orthorhombic YScIn2N4 (No. 69) (-1.5% strain applied along the [010] axis) was studied in vdW-DF, where its calculated bandgap equals 1.05 eV.
Within PBE, a 2D form of Sn2ZrS6 (cell parameters taken from Sn2GeS6) is found to have a mean nearest-neighbour distance of 2.572 Å, a thickness t measured between outermost atomic centres of 3.020 Å and a mean distance between the zirconium site and the 6 closest atoms of 2.584 Å.
B20 FeSi (pressurized to 16 GPa) was studied in PBEsol, where its softest optical mode frequency at q = 0 (negative if unstable) equals 225.6 1/cm.
Within PBEsol, orthorhombic W2TeReO12 (No. 47) is found to have an average volume per atom of 13.8 A^3/atom.
orthorhombic Al4NPAs2 (No. 25) was studied in MACE-MPA-0 (machine-learned potential) (remark: doubtful: it includes the strain energy of another functional's geometry), where its ΔH_f equals -0.04 eV atom⁻¹.
A 2D form of VSnS2Se2 (uniaxial strain of -1.5% in the sheet plane, transverse to the shortest primitive vector) was studied in PBE, where its net magnetization equals 0.13 μB per atom.
rock-salt ZrN (No. 225) (biaxially strained by +1.5% in the (001) plane) was studied in PBEsol, where its electronic density of states near the Fermi level (within about 0.2 eV) equals 0.336 states/eV per atom, its mean carrier speed at the Fermi energy equals 10.01 10⁵ m/s, its strain energy E_s equals 10.12 meV per atom and its average in-plane normal stress (+ tensile, − compressive) equals 8.992 GPa.
Within PBEsol, tetragonal Fe2Co3Pt3 (No. 115) (cell parameters taken from Fe2Co3Ni3) is found to have a spin polarisation near the Fermi level of 6.75 % and a maximum local spin moment of 2.551 μ_B.